Calculated properties

r²SCAN run on MoNi4P [#62] finished: cell volume per atom = 11.3 Å^3/atom
r²SCAN run on MnCo2As [#225] finished: modulus of rigidity = 80 GPa, Young's modulus E = 212 GPa
r²SCAN run on Al3VO7 [#160], (01-12)-oriented surface finished: surface energy γ = 1.37 J/m²
r²SCAN run on Li2BaFeAlAs3 [#59] finished: formation energy per atom = -0.84 eV/atom
r²SCAN run on AuInGa2O6 [#140] finished: ρ_calc = 8.29 g/cm^3, decomposition energy ΔE_d (compound minus competing phases) = 264 meV atom⁻¹, cohesion energy = 4.14 eV/atom, N(E_F) = 0.21 per eV per atom
r²SCAN run on Rh3F4 [P-1] finished: formation energy per atom = -1.28 eV/atom
the RPA on formation and cohesion (on r2SCAN's orbitals) run on MgNi3O6 [#65] finished: RPA formation energy = -1.27 eV/atom, RPA atomization energy per atom = 4.16 eV/atom
r2SCAN+rVV10 run on ZnAl2GeSe6 [Fdd2] finished: cell volume per atom = 24.6 Å^3/atom